First-principles data

With DFT (PBEsol), we obtain for AuPb₄ (Ccce, no. 68) a calculated band gap of 0.00 eV.